We ran DFT (r2SCAN) on KLi2Cu2As2 [R-3m] and found that its closest Cu–As contact distance is 2.37 angstrom, its closest Li–Cu contact distance is 2.64 angstrom and its closest K–As contact distance is 3.47 angstrom. When Ni6Cu5Ga intermetallic [Immm, orthorhombic] is calculated with DFT (r2SCAN), the closest Ni–Cu contact distance is 2.45 angstrom and the closest Ni–Ga contact distance is 2.46 angstrom. When Li3Cu4CoO8 (lithium copper cobalt oxide) [C2/m, monoclinic] is calculated with r2SCAN+U, the closest Cu–O contact distance is 1.89 angstrom, the closest Co–O contact distance is 1.92 angstrom and the closest Li–O contact distance is 2.03 angstrom. We ran DFT (r2SCAN) on Ag6Al intermetallic [C2/m, monoclinic] and found that its closest Ag–Al contact distance is 2.82 angstrom and its shortest Ag–Ag bond length is 2.84 angstrom. When KCdCrF6 (potassium cadmium chromium fluoride) [P-31c, trigonal] is calculated with r2SCAN+U, the closest Cr–F contact distance is 1.92 angstrom, the closest Cd–F contact distance is 2.24 angstrom and the closest K–F contact distance is 2.66 angstrom. We ran DFT (r2SCAN) on AcMg2H7 (actinium magnesium hydride) [P41212, tetragonal] and found that its closest Mg–H contact distance is 1.90 angstrom and its closest Ac–H contact distance is 2.47 angstrom. When AcMnPtO6 (actinium manganese platinum oxide) [P312, trigonal] is calculated with DFT (r2SCAN), the closest Mn–O contact distance is 1.89 angstrom, the closest Pt–O contact distance is 1.98 angstrom and the closest Ac–O contact distance is 2.51 angstrom. We ran r2SCAN+rVV10 on TlAgScCl6 (thallium silver scandium chloride) [C2, monoclinic] and found that its closest Sc–Cl contact distance is 2.42 angstrom, its closest Ag–Cl contact distance is 2.47 angstrom and its closest Tl–Cl contact distance is 3.08 angstrom. We ran DFT (r2SCAN) on VMn3Ir12 intermetallic [P4/mmm, tetragonal] and found that its shortest Ir–Ir bond length is 2.67 angstrom, its closest V–Ir contact distance is 2.67 angstrom and its closest Mn–Ir contact distance is 2.70 angstrom. When MnNiSi (manganese nickel silicide) [P-62m, hexagonal] is calculated with DFT (r2SCAN), the closest Ni–Si contact distance is 2.27 angstrom and the closest Mn–Si contact distance is 2.49 angstrom. We ran DFT (r2SCAN) on RbLi2Be2F7 (rubidium lithium beryllium fluoride) [P21/c, monoclinic] and found that its closest Be–F contact distance is 1.53 angstrom, its closest Li–F contact distance is 1.82 angstrom and its closest Rb–F contact distance is 2.84 angstrom. When C2H7O8P2Yb [P-1] is calculated with r2SCAN+rVV10, the closest H–O contact distance is 0.97 angstrom, the closest H–C contact distance is 1.09 angstrom, the closest C–O contact distance is 1.43 angstrom, the closest P–O contact distance is 1.49 angstrom and the closest Yb–O contact distance is 2.15 angstrom.